Computed values

[HSE06 hybrid DFT] YC3O6H3 (R3m), neutral C vacancy, 26-atom cell: calculated widest gap near the Fermi level = 3.074 eV, calculated gap between filled and empty levels = 3.074 eV, net spin moment of the cell = 2 μB, largest spin moment on one atom = 1.300 μB
[r2SCAN meta-GGA] LuNi4Cd (F-43m), neutral Ni-on-Cd antisite, 24-atom cell: density of states within about 0.4 eV of the Fermi level = 1.013 states/eV per atom
[DFT (PBEsol)] Zr2TiN (P63/mmc), (11-20) surface, 7.9 Å film: work function = 3.16 eV
[SevenNet-0 (machine-learned potential)] Y4ZrSi3 (P-31m), V substituting for Zr, 1 in 4: substitution energy = 1.47 eV
[DFT (PBEsol)] SnIn5Au3, thin film exposing the (010) face, about 14 Å thick ({110} on the underlying cubic axes): density of states within about 0.2 eV of the Fermi level = 0.393 states/eV per atom
[DFT (PBEsol)] chalcopyrite copper indium selenide (I-42d): lattice constant a = 5.776 Å, lattice constant c = 11.59 Å [expt.: a = 5.789, c = 11.612 Å (chalcopyrite, 298 K)]
[DFT (PBEsol)] Zr4CN3 (P-1), P replacing C, 1 in 4: substitution energy = 1.12 eV
[r2SCAN meta-GGA] SiO2 (Pnnm), N substituting for O (site 1 of 3), 3.12% N: net spin moment of the cell = 1 μB, largest spin moment on one atom = 0.610 μB
[DFT-LDA] InNa3P2O8 (C2/m), neutral Na vacancy (6-fold site), 42-atom cell, from the pure elements (remark: doubtful: it includes the strain energy of another functional's geometry): formation energy = 4.97 eV
[DFT (PBEsol)] NbRh2Al (P4/mmm): formation energy = -0.78 eV per atom
[DFT (PBEsol)] Ga2B5N6P (R3m), C replacing N (site 1 of 6), 4.17% C: density of states within about 0.4 eV of the Fermi level = 0.019 states/eV per atom
[MGGAC] FeTiAs (P-62m): calculated band gap = 0.00 eV
[DD-r2SCANH] Al2MgGeO6 (C2/c), Au replacing Mg, 1 in 4: calculated gap between filled and empty levels = 4.099 eV, net spin moment of the cell = 1 μB, largest spin moment on one atom = 0.578 μB
[r2SCAN+D3(BJ)] Al3In3As4Sb2 (Cm), Sn replacing In (next to 2 As and 2 Sb), 1 in 9 (remark: doubtful: it includes the strain energy of another functional's geometry): substitution energy = 1.01 eV
[DFT-LDA] AuPtCuCa6 (P312) (remark: doubtful: it includes the strain energy of another functional's geometry): formation energy = -0.38 eV per atom
[HSE06 hybrid DFT] NbNi3 (Pmmn), (001) surface, 13.5 Å film: calculated band gap = 0.00 eV